Sc₄RuNi₂Zn (R3̄m, rhombohedral) by r2SCAN+rVV10 -> density of states within about 0.2 eV of the Fermi level 0.557 states/eV per atom
HfTi₃CrC₅ (R3m, rhombohedral), -2.25% equibiaxial strain in (0001) by DFT (r2SCAN) -> density of states within about 0.2 eV of the Fermi level 0.259 states/eV per atom, energy relative to the unstrained cell 18.94 meV/atom, mean in-plane stress, positive in tension -13.42 GPa
Cr2Mn3Al (P4/mmm), at 5 GPa by rMS-RPBEl -> density of states within about 0.2 eV of the Fermi level 0.476 states/eV per atom
HfAg₅ (P4/mmm, tetragonal) by DFT-LDA -> density of states within about 0.2 eV of the Fermi level 0.469 states/eV per atom